alpha-AlF3 (R-3c), vanadium (V, which isn't a vacancy) on Al's site by DFT-HSE06 => distance from the V atom to its nearest neighbour, F (charge +2) 1.76 Å, displacement of the V atom from the lattice site (charge +2) 0.00 Å, distance from the V atom to its nearest neighbour, F (charge +1) 1.81 Å, displacement of the V atom from the lattice site (charge +1) 0.00 Å, distance from the V atom to its nearest neighbour, F (charge 0) 1.91 Å, displacement of the V atom from the lattice site (charge 0) 0.00 Å